Calculated properties

gallium zinc oxide (amorphous, 1 Ga per 1 Zn), O atom (bonded to 2 Ga and 2 Zn; to 1 Ga and 2 Zn without the defect; 2.76 Å from the defect) at interstitial H (charge -1; as a hydroxyl; nearest metals Ga at 2.4 Å, Ga at 2.6 Å, Zn at 2.7 Å, Ga at 2.8 Å and Ga at 2.8 Å); r2SCAN (remark: such values missed their lab check; a learned potential made the glass; metals trap two of the electrons; the sign means little, as η is near 1); ¹⁷O quadrupolar coupling constant C_Q: 3.06 MHz; quadrupolar asymmetry: 0.97
non-crystalline In–Ga–Zn oxide with [In]:[Ga]:[Zn] = 1:4:1, O atom (bonded to 2 In and 2 Ga; to 1 In and 2 Ga without the defect; 2.99 Å from the defect) at interstitial H (charge -1; as a hydroxyl; nearest metals Ga at 2.4 Å, Ga at 2.7 Å, In at 2.8 Å, In at 3.0 Å and Ga at 3.1 Å); r2SCAN (remark: such values missed their lab check; a learned potential made the glass; metals trap two of the electrons, and in HSE06 such forms are almost never as stable as charge +1); ¹⁷O quadrupolar coupling constant C_Q: 2.19 MHz; quadrupolar asymmetry: 0.88
non-crystalline In–Ga–Zn oxide with [In]:[Ga]:[Zn] = 3:1:1, O atom (bonded to 2 In and 1 Zn; 3.31 Å from the defect) at an O vacancy (charge 0; the missing O was bonded to 2 In and 1 Ga; nearest metals In at 1.4 Å, Ga at 1.8 Å, In at 2.9 Å, In at 3.3 Å and Zn at 3.5 Å); r2SCAN (remark: such values missed their lab check; a learned potential made the glass; includes a lasting rearrangement of the glass); ¹⁷O quadrupolar coupling constant C_Q: 4.64 MHz; quadrupolar asymmetry: 0.65
amorphous Ga-Zn oxide (Ga:Zn = 2:1), O atom (bonded to 3 Ga; 2.93 Å from the defect) at an O vacancy holding two H (charge +2; as one H on metal and a hydroxyl; the missing O was bonded to 2 Ga and 1 Zn; nearest metals Ga at 1.8 Å, Ga at 1.9 Å, Zn at 3.2 Å, Ga at 3.4 Å and Ga at 3.5 Å); HSE06 on r2SCAN geometries (remark: such values missed their lab check; a learned potential made the glass); ¹⁷O quadrupolar coupling constant C_Q: 5.27 MHz
amorphous In-Zn oxide (In:Zn = 2:1), O atom (bonded to 3 In; 2.62 Å from the defect) at interstitial H (charge +1; as a hydroxyl; nearest metals Zn at 2.4 Å, In at 2.8 Å, In at 2.8 Å, In at 2.9 Å and In at 3.2 Å); LAK on r2SCAN geometries (remark: such values missed their lab check; a learned potential made the glass); ¹⁷O quadrupolar coupling constant C_Q: 3.64 MHz
Ga₂O₃ with an amorphous structure, O atom (bonded to 3 Ga at 1.84 to 2.04 Å) (the lower in coupling of 2 such), quenched structure 7, no defects; r2SCAN with semicore states (remark: such values missed their lab check; a learned potential made the glass); ¹⁷O quadrupolar coupling constant C_Q: 4.69 MHz
indium gallium oxide (amorphous, 2 In per 1 Ga), O atom (bonded to 2 In and 1 Ga; 3.08 Å from the defect) at interstitial H (charge -1; as H on metal; nearest metals Ga at 1.7 Å, In at 2.2 Å, In at 2.8 Å, Ga at 2.9 Å and Ga at 3.1 Å); r2SCAN (remark: such values missed their lab check; a learned potential made the glass; the structure isn't a minimum in HSE06; usually not the lowest form at this charge); ¹⁷O quadrupolar coupling constant C_Q: 2.58 MHz; quadrupolar asymmetry: 0.15
indium zinc oxide (amorphous, 5 In per 1 Zn), O atom (bonded to 4 In at 2.08 to 2.24 Å), quenched structure 3, no defects; r2SCAN with semicore states (remark: such values missed their lab check; a learned potential made the glass); ¹⁷O quadrupolar coupling constant C_Q: 1.08 MHz
non-crystalline In–Ga–Zn oxide with [In]:[Ga]:[Zn] = 1:3:6, O atom (bonded to 1 Ga and 2 Zn at 1.82 to 1.97 Å), quenched structure 8, no defects; r2SCAN with semicore states (remark: such values missed their lab check; a learned potential made the glass); ¹⁷O quadrupolar coupling constant C_Q: 5.15 MHz
indium gallium oxide (amorphous, 3 In per 1 Ga), O atom (bonded to 4 In; 3.56 Å from the defect) at an O vacancy holding one H (charge +1; as H on metal; the missing O was bonded to 3 In and 1 Ga; nearest metals In at 2.0 Å, In at 2.4 Å, Ga at 2.5 Å, In at 2.6 Å and In at 2.8 Å); r2SCAN (remark: such values missed their lab check; a learned potential made the glass; includes a lasting rearrangement of the glass; the sign means little, as η is near 1); ¹⁷O quadrupolar coupling constant C_Q: 1.95 MHz; quadrupolar asymmetry: 0.96
non-crystalline In–Ga–Zn oxide with [In]:[Ga]:[Zn] = 4:2:3, O atom (bonded to 2 In and 1 Zn; 3.43 Å from the defect) at an O vacancy holding two H (charge 0; as two H on metals; the missing O was bonded to 1 In, 1 Ga and 2 Zn; nearest metals Ga at 1.6 Å, Zn at 1.9 Å, In at 2.5 Å, Zn at 2.7 Å and Zn at 3.4 Å); HSE06 on r2SCAN geometries (remark: such values missed their lab check; a learned potential made the glass); ¹⁷O quadrupolar coupling constant C_Q: 5.61 MHz
gallium zinc oxide (amorphous, 5 Ga per 1 Zn), O atom (bonded to 3 Ga at 1.85 to 1.91 Å) (the higher in coupling of 2 such), quenched structure 6, no defects; LAK on r2SCAN geometries (remark: such values missed their lab check; a learned potential made the glass); ¹⁷O quadrupolar coupling constant C_Q: 5.94 MHz